First-principles data

Compound; Symmetry; Case; Functional; Result
Ge1 P3 Si2; P4/m, No. 83; -; r2SCAN, with faces that a learned potential relaxed and DFT didn't; formation energy of a 5 nm particle, from slabs that a learned potential relaxed and DFT didn't 0.018 eV per atom
Bi3 Ga3 La2 O12; P6₃, No. 173; -; HSE06; theoretical band gap 4.4 eV
ZnAlMoO4; P-4m2; (001) surface; r2SCAN; ionization potential 3.8 eV
F3 Hg1 Rb1; Pnma, No. 62; -; HSE06; theoretical band gap 2.6 eV